DFT results

Formula	Space group	System	Method	Remark	Result
tetragonal Al3Ta	I4/mmm, tetragonal	Ta-rich by 0.2 at.%, D0_22 phase	RPBE + transition-state theory with r²SCAN vibrations	the same calculation in r2SCAN missed its lab check on diffusion in compounds; a lower path may exist	Arrhenius activation energy at 300 °C of the net-transport (not tracer) diffusivity of Al (along c) 2.27 eV; log10 of the net-transport (not tracer) diffusivity of Al in cm²/s at 100 °C (along c) -32.5; log10 of the net-transport (not tracer) diffusivity of Al in cm²/s at 300 °C (along c) -21.8; log10 of the net-transport (not tracer) diffusivity of Al in cm²/s at 400 °C (along c) -18.8
hexagonal Al3Y	P63/mmc, hexagonal	stoichiometric composition	r²SCAN + transition-state theory with r²SCAN vibrations	this method missed its lab check on diffusion in compounds; a lower path may exist	Arrhenius activation energy at 300 °C of the net-transport (not tracer) diffusivity of Al (along c) 2.53 eV; log10 of the net-transport (not tracer) diffusivity of Al in cm²/s at 100 °C (along c) -34.9; log10 of the net-transport (not tracer) diffusivity of Al in cm²/s at 300 °C (along c) -23.0; log10 of the net-transport (not tracer) diffusivity of Al in cm²/s at 400 °C (along c) -19.6; prefactor of the net-transport (not tracer) diffusivity of Al (along c) 0.2 cm²/s; activation volume of the net-transport (not tracer) diffusivity of Al (along c) 0.79 atomic volumes
orthorhombic Cu3Al	Pmmn, orthorhombic	off-stoichiometric with 0.2 at% extra Al, axes chosen so that a < b	PBEsol + transition-state theory with r²SCAN vibrations	the same calculation in r2SCAN missed its lab check on diffusion in compounds; leaves out a mechanism that could be faster; a lower path may exist	Arrhenius activation energy at 300 °C of the net-transport (not tracer) diffusivity of Al (along a) 1.74 eV; log10 of the net-transport (not tracer) diffusivity of Al in cm²/s at 100 °C (along a) -27.9; log10 of the net-transport (not tracer) diffusivity of Al in cm²/s at 300 °C (along a) -19.7; log10 of the net-transport (not tracer) diffusivity of Al in cm²/s at 400 °C (along a) -17.4
Al2La	Fd-3m	stoichiometric crystal	PBEsol + transition-state theory with r²SCAN vibrations	the same calculation in r2SCAN missed its lab check on diffusion in compounds; a lower path may exist	Arrhenius activation energy at 300 °C of the net-transport (not tracer) diffusivity of Al 2.34 eV; log10 of the net-transport (not tracer) diffusivity of Al in cm²/s at 100 °C -33.0; log10 of the net-transport (not tracer) diffusivity of Al in cm²/s at 300 °C -22.0; log10 of the net-transport (not tracer) diffusivity of Al in cm²/s at 400 °C -18.9
tetragonal Re2Al	I4/mmm, tetragonal	stoichiometric composition	PBEsol + transition-state theory with r²SCAN vibrations	the same calculation in r2SCAN missed its lab check on diffusion in compounds; a lower path may exist	Arrhenius activation energy at 300 °C of the net-transport (not tracer) diffusivity of Al (in the basal plane) 5.54 eV; log10 of the net-transport (not tracer) diffusivity of Al in cm²/s at 100 °C (in the basal plane) -74.2; log10 of the net-transport (not tracer) diffusivity of Al in cm²/s at 300 °C (in the basal plane) -48.1; log10 of the net-transport (not tracer) diffusivity of Al in cm²/s at 400 °C (in the basal plane) -40.9
orthorhombic HfAl	Cmcm, orthorhombic	stoichiometric composition	PBEsol + transition-state theory with r²SCAN vibrations	the same calculation in r2SCAN missed its lab check on diffusion in compounds; a lower path may exist	Arrhenius activation energy at 300 °C of the net-transport (not tracer) diffusivity of Al (along a) 3.29 eV; log10 of the net-transport (not tracer) diffusivity of Al in cm²/s at 100 °C (along a) -44.9; log10 of the net-transport (not tracer) diffusivity of Al in cm²/s at 300 °C (along a) -29.4; log10 of the net-transport (not tracer) diffusivity of Al in cm²/s at 400 °C (along a) -25.1
tetragonal Al3Ti	I4/mmm, tetragonal	Ti-rich by 0.2 at.%, D0_22 phase	r²SCAN + transition-state theory with r²SCAN vibrations	this method missed its lab check on diffusion in compounds	Arrhenius activation energy at 300 °C of the net-transport (not tracer) diffusivity of Al (in the basal plane) 2.97 eV; log10 of the net-transport (not tracer) diffusivity of Al in cm²/s at 100 °C (in the basal plane) -41.7; log10 of the net-transport (not tracer) diffusivity of Al in cm²/s at 300 °C (in the basal plane) -27.7; log10 of the net-transport (not tracer) diffusivity of Al in cm²/s at 400 °C (in the basal plane) -23.8; prefactor of the net-transport (not tracer) diffusivity of Al (in the basal plane) 0.03 cm²/s; activation volume of the net-transport (not tracer) diffusivity of Al (in the basal plane) 0.88 atomic volumes
monoclinic CuAl	C2/m, monoclinic	stoichiometric, monoclinic cell with β = 125°	PBEsol + transition-state theory with r²SCAN vibrations	the same calculation in r2SCAN missed its lab check on diffusion in compounds; leaves out a mechanism that could be faster; a lower path may exist	Arrhenius activation energy at 300 °C of the net-transport (not tracer) diffusivity of Al (along a) 1.93 eV; log10 of the net-transport (not tracer) diffusivity of Al in cm²/s at 100 °C (along a) -26.6; log10 of the net-transport (not tracer) diffusivity of Al in cm²/s at 300 °C (along a) -17.6; log10 of the net-transport (not tracer) diffusivity of Al in cm²/s at 400 °C (along a) -15.0
orthorhombic ZrAl	Cmcm, orthorhombic	0.2 at% Al above stoichiometry	r²SCAN + transition-state theory with r²SCAN vibrations	this method missed its lab check on diffusion in compounds; a lower path may exist	Arrhenius activation energy at 300 °C of the net-transport (not tracer) diffusivity of Al (along a) 2.52 eV; log10 of the net-transport (not tracer) diffusivity of Al in cm²/s at 100 °C (along a) -36.4; log10 of the net-transport (not tracer) diffusivity of Al in cm²/s at 300 °C (along a) -24.5; log10 of the net-transport (not tracer) diffusivity of Al in cm²/s at 400 °C (along a) -21.2; prefactor of the net-transport (not tracer) diffusivity of Al (along a) 0.004 cm²/s; activation volume of the net-transport (not tracer) diffusivity of Al (along a) 0.04 atomic volumes
AuAl	P21/m	0.2 at.% excess Al, cell with β = 92°	r²SCAN + transition-state theory with r²SCAN vibrations	this method missed its lab check on diffusion in compounds; a lower path may exist	Arrhenius activation energy at 300 °C of the net-transport (not tracer) diffusivity of Al (across (100)) 2.01 eV; log10 of the net-transport (not tracer) diffusivity of Al in cm²/s at 100 °C (across (100)) -25.4; log10 of the net-transport (not tracer) diffusivity of Al in cm²/s at 300 °C (across (100)) -17.5; log10 of the net-transport (not tracer) diffusivity of Al in cm²/s at 400 °C (across (100)) -14.8; prefactor of the net-transport (not tracer) diffusivity of Al (across (100)) 2 cm²/s; activation volume of the net-transport (not tracer) diffusivity of Al (across (100)) 0.79 atomic volumes
hexagonal Al5W	P6322, hexagonal	0.2 at% W above stoichiometry	PBEsol + transition-state theory with r²SCAN vibrations	the same calculation in r2SCAN missed its lab check on diffusion in compounds; a lower path may exist	Arrhenius activation energy at 300 °C of the net-transport (not tracer) diffusivity of Al (in the basal plane) 1.74 eV; log10 of the net-transport (not tracer) diffusivity of Al in cm²/s at 100 °C (in the basal plane) -25.5; log10 of the net-transport (not tracer) diffusivity of Al in cm²/s at 300 °C (in the basal plane) -17.3; log10 of the net-transport (not tracer) diffusivity of Al in cm²/s at 400 °C (in the basal plane) -15.0
tetragonal Al3V	I4/mmm, tetragonal	Al-rich by 0.2 at.%, D0_22 phase	RPBE + transition-state theory with r²SCAN vibrations	the same calculation in r2SCAN missed its lab check on diffusion in compounds; a lower path may exist	Arrhenius activation energy at 300 °C of the net-transport (not tracer) diffusivity of Al (in the basal plane) 2.71 eV; log10 of the net-transport (not tracer) diffusivity of Al in cm²/s at 100 °C (in the basal plane) -36.8; log10 of the net-transport (not tracer) diffusivity of Al in cm²/s at 300 °C (in the basal plane) -24.0; log10 of the net-transport (not tracer) diffusivity of Al in cm²/s at 400 °C (in the basal plane) -20.5
orthorhombic Ni5Al3	Cmmm, orthorhombic	off-stoichiometric with 0.2 at% extra Al, axes chosen so that a < b	PBEsol + transition-state theory with r²SCAN vibrations	the same calculation in r2SCAN missed its lab check on diffusion in compounds; a lower path may exist	Arrhenius activation energy at 300 °C of the net-transport (not tracer) diffusivity of Al (along b) 3.04 eV; log10 of the net-transport (not tracer) diffusivity of Al in cm²/s at 100 °C (along b) -44.1; log10 of the net-transport (not tracer) diffusivity of Al in cm²/s at 300 °C (along b) -29.8; log10 of the net-transport (not tracer) diffusivity of Al in cm²/s at 400 °C (along b) -25.8
tetragonal Os2Al3	I4/mmm, tetragonal	0.2 at% Al above stoichiometry	PBEsol + transition-state theory with r²SCAN vibrations	the same calculation in r2SCAN missed its lab check on diffusion in compounds; a lower path may exist; uses lower magnetic states in which it wasn't relaxed	Arrhenius activation energy at 300 °C of the net-transport (not tracer) diffusivity of Al (along c) 3.55 eV; log10 of the net-transport (not tracer) diffusivity of Al in cm²/s at 100 °C (along c) -53.2; log10 of the net-transport (not tracer) diffusivity of Al in cm²/s at 300 °C (along c) -36.5; log10 of the net-transport (not tracer) diffusivity of Al in cm²/s at 400 °C (along c) -31.8
cubic Al2Ca	Fd-3m, cubic	0.2 at% Al above stoichiometry	RPBE + transition-state theory with r²SCAN vibrations	the same calculation in r2SCAN missed its lab check on diffusion in compounds; a lower path may exist	Arrhenius activation energy at 300 °C of the net-transport (not tracer) diffusivity of Al 2.16 eV; log10 of the net-transport (not tracer) diffusivity of Al in cm²/s at 100 °C -27.6; log10 of the net-transport (not tracer) diffusivity of Al in cm²/s at 300 °C -19.9; log10 of the net-transport (not tracer) diffusivity of Al in cm²/s at 400 °C -17.0
tetragonal CuAl2	I4/mcm, tetragonal	stoichiometric composition	PBEsol + transition-state theory with r²SCAN vibrations	the same calculation in r2SCAN missed its lab check on diffusion in compounds; a lower path may exist	Arrhenius activation energy at 300 °C of the net-transport (not tracer) diffusivity of Al (along c) 1.91 eV; log10 of the net-transport (not tracer) diffusivity of Al in cm²/s at 100 °C (along c) -27.3; log10 of the net-transport (not tracer) diffusivity of Al in cm²/s at 300 °C (along c) -18.3; log10 of the net-transport (not tracer) diffusivity of Al in cm²/s at 400 °C (along c) -15.8
cubic PtAl	P213, cubic	0.2 at% Pt above stoichiometry	RPBE + transition-state theory with r²SCAN vibrations	the same calculation in r2SCAN missed its lab check on diffusion in compounds; a lower path may exist	Arrhenius activation energy at 300 °C of the net-transport (not tracer) diffusivity of Al 1.73 eV; log10 of the net-transport (not tracer) diffusivity of Al in cm²/s at 100 °C -25.9; log10 of the net-transport (not tracer) diffusivity of Al in cm²/s at 300 °C -17.8; log10 of the net-transport (not tracer) diffusivity of Al in cm²/s at 400 °C -15.6
rhombohedral Al5Mo	R-3c, rhombohedral	stoichiometric composition	r²SCAN + transition-state theory with r²SCAN vibrations	this method missed its lab check on diffusion in compounds; a lower path may exist	Arrhenius activation energy at 300 °C of the net-transport (not tracer) diffusivity of Al (along c) 1.68 eV; log10 of the net-transport (not tracer) diffusivity of Al in cm²/s at 100 °C (along c) -24.4; log10 of the net-transport (not tracer) diffusivity of Al in cm²/s at 300 °C (along c) -16.5; log10 of the net-transport (not tracer) diffusivity of Al in cm²/s at 400 °C (along c) -14.3; prefactor of the net-transport (not tracer) diffusivity of Al (along c) 0.02 cm²/s; activation volume of the net-transport (not tracer) diffusivity of Al (along c) 0.86 atomic volumes
cubic Al3Zr	Pm-3m, cubic	stoichiometric composition	r²SCAN + transition-state theory with r²SCAN vibrations	this method missed its lab check on diffusion in compounds; a lower path may exist	Arrhenius activation energy at 300 °C of the net-transport (not tracer) diffusivity of Al 1.66 eV; log10 of the net-transport (not tracer) diffusivity of Al in cm²/s at 100 °C -24.5; log10 of the net-transport (not tracer) diffusivity of Al in cm²/s at 300 °C -16.7; log10 of the net-transport (not tracer) diffusivity of Al in cm²/s at 400 °C -14.5; prefactor of the net-transport (not tracer) diffusivity of Al 0.008 cm²/s; activation volume of the net-transport (not tracer) diffusivity of Al 0.92 atomic volumes